First-principles data

Crystal & Space group & Method & Result \\
\hline
Pt$_{6}$ScMg$_{8}$ & #148 & PET-OMAD-S (machine-learned potential) & G$_{VRH}$ 39.88 GPa; isotropic Young's modulus in the Voigt–Reuss–Hill (VRH) scheme 104.5 GPa; elastic modulus C$_{11}$ 144.7 GPa; elastic modulus C$_{12}$ 70.44 GPa; elastic modulus C$_{13}$ 58.86 GPa; elastic modulus C$_{33}$ 160.7 GPa \\
Au$_{5}$Y$_{3}$ & #189 & PET-OMAD-S (machine-learned potential) & G$_{VRH}$ 41.24 GPa; isotropic Young's modulus in the Voigt–Reuss–Hill (VRH) scheme 109.0 GPa; elastic modulus C$_{11}$ 168.4 GPa; elastic modulus C$_{12}$ 82.03 GPa; elastic modulus C$_{13}$ 76.12 GPa; elastic modulus C$_{33}$ 124.5 GPa \\
RhIrLaAs$_{2}$ & #129 & MACE-MPA-0 (machine-learned potential) & G$_{VRH}$ 41.98 GPa; isotropic Young's modulus in the Voigt–Reuss–Hill (VRH) scheme 113.7 GPa; elastic modulus C$_{11}$ 182.5 GPa; elastic modulus C$_{12}$ 92.87 GPa; elastic modulus C$_{13}$ 106.5 GPa; elastic modulus C$_{33}$ 196.8 GPa \\
Ba4S3O & P-43m & AM05 & G$_{VRH}$ 4.49 GPa; isotropic Young's modulus in the Voigt–Reuss–Hill (VRH) scheme 12.92 GPa; maximum phonon frequency at Γ (simulation cell) 279.6 cm-1; excess enthalpy over a mechanical mixture of F$\bar{4}$3m BaO and F$\bar{4}$3m BaS 31.46 meV/atom; VRH Poisson's ratio 0.438; v$_{L}$ (polycrystal) 3.334 km s⁻¹ \\
InCs$_{2}$Cl$_{5}$ & #107 & PBEsol & G$_{VRH}$ 4.39 GPa; isotropic Young's modulus in the Voigt–Reuss–Hill (VRH) scheme 11.56 GPa; elastic modulus C$_{11}$ 15.11 GPa; elastic modulus C$_{12}$ 7.24 GPa; elastic modulus C$_{13}$ 8.76 GPa; elastic modulus C$_{33}$ 15.45 GPa \\
Bi$_{2}$Sr$_{3}$ & #148 & PBEsol & G$_{VRH}$ 17.16 GPa; isotropic Young's modulus in the Voigt–Reuss–Hill (VRH) scheme 42.96 GPa; elastic modulus C$_{11}$ 56.99 GPa; elastic modulus C$_{12}$ 22.60 GPa; elastic modulus C$_{13}$ 14.90 GPa \\
HgMgS$_{2}$ & #31 & PBEsol & G$_{VRH}$ 16.81 GPa; isotropic Young's modulus in the Voigt–Reuss–Hill (VRH) scheme 45.99 GPa; maximum phonon frequency at Γ (simulation cell) 347.6 cm-1; VRH Poisson's ratio 0.368; v$_{L}$ (polycrystal) 4.004 km s⁻¹; shear sound speed (polycrystalline) 1.830 km s⁻¹ \\
SnPb$_{2}$SeTe$_{2}$ & #156 & PBEsol & G$_{VRH}$ 28.91 GPa; isotropic Young's modulus in the Voigt–Reuss–Hill (VRH) scheme 72.21 GPa; elastic modulus C$_{11}$ 84.86 GPa; elastic modulus C$_{12}$ 22.25 GPa; elastic modulus C$_{13}$ 37.10 GPa \\